First-principles data

Pm-3n Nb3Au(100) on P-3m1 Ge2Sb2Te5(0001), fit 2 was studied in r2SCAN+rVV10, where its shortest distance across the interface equals 2.75 Å and its potential step due to the interface dipole equals -1.00 eV.

the TlSbTe2(0001) (R-3m)/Si(111) (Fd-3m) interface was studied in r2SCAN+rVV10, where its shortest distance across the interface equals 2.57 Å.

Fm-3m Cu(100) on Pnma CaZrO3(010) was studied in r2SCAN+rVV10, where its shortest distance across the interface equals 1.99 Å and its potential step due to the interface dipole equals 1.06 eV.

Within r2SCAN+rVV10, P-3m1 Sb2Te(0001) on P4/nmm SmSF(001) is found to have a shortest distance across the interface of 3.33 Å and a potential step due to the interface dipole of -0.533 eV.